1. SrRh<sub>2</sub>P<sub>4</sub> (I4/mmm): r²SCAN perceptual lightness L* 71, CIELAB red-green coordinate a* -3, CIELAB b* 4, C* (CIELAB color) 5
2. ScMgPtAg (F-43m): r²SCAN perceptual lightness L* 74, CIELAB red-green coordinate a* 5, CIELAB b* 5, C* (CIELAB color) 8
3. ZrNi9Zn2 (P4/mmm): r²SCAN perceptual lightness L* 84, CIELAB red-green coordinate a* 1, CIELAB b* 9, C* (CIELAB color) 9
4. Sc<sub>3</sub>Se<sub>4</sub> (C2/m): r²SCAN perceptual lightness L* 57, CIELAB red-green coordinate a* -4, CIELAB b* -10, C* (CIELAB color) 11